Computed values

Formula, Symmetry, System, Theory, Result
tetragonal Cr3MnAl2, "P4mm, tetragonal", -, HSE06, lowest q = 0 optical phonon frequency ν_opt (minus sign if imaginary) 163.6 cm⁻¹
orthorhombic PtCu, "Pmma, orthorhombic", -, r2SCAN+rVV10, cell volume per atom 13 Å³ per atom
monoclinic LiAlTe2O8, "C2/m, monoclinic", -, HSE06+BSE, binding energy E_bind of the lowest momentum-direct exciton 1.025 eV; optical gap (lowest bright exciton) 2.253 eV
Sn2AsS, R-3m, -2.4% uniaxial strain along [11-20], PET-OMat-S (machine-learned potential), cell volume per atom 24 Å³ per atom